With PET-MAD-S 1.6 (machine-learned potential), we obtain for Ge5Si3 (space group Cm) (+3% axial strain in the [100] direction) a strain energy Es of 7.483 meV per atom and a stress along the uniaxial loading direction (positive for tension) of 3.717 GPa.
Calculations on monoclinic InGaO3 (+1.5% (010) biaxial strain) with PET-OMat-S (machine-learned potential) yield a strain energy Es of 4.312 meV per atom and a mean in-plane stress (negative in compression) of 3.545 GPa.
Calculations on PdNi3 (space group Cmmm) (+1% axial strain in the [001] direction) with MACE-MPA-0 (machine-learned potential) yield a strain energy Es of 0.799 meV per atom and a stress along the uniaxial loading direction (positive for tension) of 2.053 GPa.
With PBE, we obtain for HgTe (space group P3221) (+1.5% biaxial strain in the (0001) plane) a strain energy Es of 0.531 meV per atom and a mean in-plane stress (negative in compression) of 0.283 GPa.
Calculations on InGaSeTe (space group Ima2) (-1.2% (001) biaxial strain) with PBEsol yield a strain energy Es of 1.611 meV per atom and a mean in-plane stress (negative in compression) of -0.759 GPa.
With PBE, we obtain for In7P6As (space group Imm2) (-0.5% axial strain in the [001] direction) a strain energy Es of 0.138 meV per atom and a stress along the uniaxial loading direction (positive for tension) of -0.297 GPa.
With MACE-MPA-0 (machine-learned potential), we obtain for tungsten monocarbide (WC) (space group P63mc) (+2.4% (0001) biaxial strain) a strain energy Es of 23.04 meV per atom and a mean in-plane stress (negative in compression) of 12.04 GPa.
Calculations on HfWN2 (space group P-6m2) (sheared by +1.12% between the [0001] and [11-20] axes) with PET-OMat-S (machine-learned potential) yield a strain energy Es of 0.579 meV per atom and a τ of 1.627 GPa.
Calculations on Sn2Ge2SSe3 (space group R-3m) (+0.8% biaxial strain in the (0001) plane) with LDA yield a strain energy Es of 0.766 meV per atom and a mean in-plane stress (negative in compression) of 0.763 GPa.
With PET-OMAD-S (machine-learned potential), we obtain for Ga3AlN4 (space group P-43m) (-0.5% axial strain in the [111] direction) a strain energy Es of 0.324 meV per atom and a stress along the uniaxial loading direction (positive for tension) of -1.799 GPa.
With LDA, we obtain for CsBiO3 (space group Pm-3m) (-1.6% axial strain in the [001] direction) a strain energy Es of 2.794 meV per atom and a stress along the uniaxial loading direction (positive for tension) of -3.421 GPa.
Calculations on tetragonal Ba2CoSi2O7 (sheared by +3% between the [110] and [001] axes) with PET-OMat-S (machine-learned potential) yield a strain energy Es of 1.779 meV per atom and a τ of 1.188 GPa.
With SevenNet-l3i5 (machine-learned potential), we obtain for MgScAlO4 (space group R3m) (+0.8% uniaxial strain along [11-20]) a strain energy Es of 0.384 meV per atom and a stress along the uniaxial loading direction (positive for tension) of 1.385 GPa.
Calculations on Cd7ZnSe8 (space group P3m1) (sheared by +3.6% between the [11-20] and [0001] axes) with PET-OMat-S (machine-learned potential) yield a strain energy Es of 1.684 meV per atom and a τ of 0.516 GPa.
With PET-MAD-S 1.6 (machine-learned potential), we obtain for YInN2 (space group P4/mmm) (+2% strain along [110], no Poisson relaxation) a strain energy Es of 4.675 meV per atom and a stress along the uniaxial loading direction (positive for tension) of 5.212 GPa.
With PBE, we obtain for Pb5SSeTe3 (space group I4mm) (-1.6% axial strain in the [001] direction) a strain energy Es of 2.139 meV per atom and a stress along the uniaxial loading direction (positive for tension) of -1.478 GPa.
Calculations on InGa3As2Sb2 (space group Pm) (-1% (001) biaxial strain) with PET-OMat-S (machine-learned potential) yield a strain energy Es of 1.838 meV per atom and a mean in-plane stress (negative in compression) of -1.028 GPa.
With PBEsol, we obtain for chalcopyrite-type zinc tin diphosphide (-1.5% axial strain in the [001] direction) a strain energy Es of 1.186 meV per atom and a stress along the uniaxial loading direction (positive for tension) of -1.081 GPa.
Calculations on Ge2Si3 (space group R3m) (+3% (0001) biaxial strain) with GFN1-xTB (tight binding) yield a strain energy Es of 19.19 meV per atom and a mean in-plane stress (negative in compression) of 4.196 GPa.
With PBE, we obtain for NiZnSn8 (space group C222) (-0.75% (100) biaxial strain) a strain energy Es of 0.767 meV per atom and a mean in-plane stress (negative in compression) of -0.548 GPa.
Calculations on Pb2Hg2SeTe3 (space group Cm) (+2.4% axial strain in the [010] direction) with PBE yield a strain energy Es of 1.847 meV per atom and a stress along the uniaxial loading direction (positive for tension) of 0.681 GPa.
Calculations on LiSbS2 (space group R-3m) (+2% strain along [11-20], no Poisson relaxation) with PBEsol yield a strain energy Es of 2.273 meV per atom and a stress along the uniaxial loading direction (positive for tension) of 2.022 GPa.
With rev-vdW-DF2, we obtain for Ge2SbGaTe5 (space group P3m1) ((0001)-plane biaxial strain: +2.4%, cell clamped out of plane) a strain energy Es of 9.319 meV per atom and a mean in-plane stress (negative in compression) of 2.113 GPa.
With SevenNet-0 (machine-learned potential), we obtain for PrAlSn (space group I41md) (+1.5% (001) biaxial strain) a strain energy Es of 2.155 meV per atom and a mean in-plane stress (negative in compression) of 0.855 GPa.
With PBEsol, we obtain for Hg2SeTe (space group P3m1) (-1.2% axial strain in the [11-20] direction) a strain energy Es of 0.481 meV per atom and a stress along the uniaxial loading direction (positive for tension) of -0.416 GPa.
With PET-OMat-S (machine-learned potential), we obtain for θ-aluminium oxide (space group C2/m) (+1.6% axial strain in the [010] direction) a strain energy Es of 2.549 meV per atom and a stress along the uniaxial loading direction (positive for tension) of 5.222 GPa.
With MACE-MPA-0 (machine-learned potential), we obtain for In2Ga2N3As (space group Pmm2) (+0.5% (100) biaxial strain) a strain energy Es of 0.411 meV per atom and a mean in-plane stress (negative in compression) of 0.810 GPa.
With PET-OMat-S+D3(BJ) (machine-learned potential), we obtain for tungsten disulphide (WS2) (space group P63/mmc) ((0001)-plane biaxial strain: +1%, cell clamped out of plane) a strain energy Es of 3.004 meV per atom and a mean in-plane stress (negative in compression) of 2.676 GPa.
With PET-OMAD-S (machine-learned potential), we obtain for Zr4InAlN2 (space group P-6m2) (+2% (0001) biaxial strain) a strain energy Es of 9.781 meV per atom and a mean in-plane stress (negative in compression) of 4.582 GPa.
Calculations on W2SSe3 (space group P-6m2) (-1% axial strain in the [11-20] direction) with PBE+D3(BJ) yield a strain energy Es of 1.215 meV per atom and a stress along the uniaxial loading direction (positive for tension) of -2.055 GPa.
With PET-MAD-S 1.6+D3(BJ) (machine-learned potential), we obtain for GaAl4As5 (space group Imm2) (+1% axial strain in the [001] direction) a strain energy Es of 0.508 meV per atom and a stress along the uniaxial loading direction (positive for tension) of 0.726 GPa.
Calculations on hafnium zirconate (HfZrO4) (space group Cmmm) (-3% (001) biaxial strain) with PBEsol yield a strain energy Es of 27.16 meV per atom and a mean in-plane stress (negative in compression) of -11.58 GPa.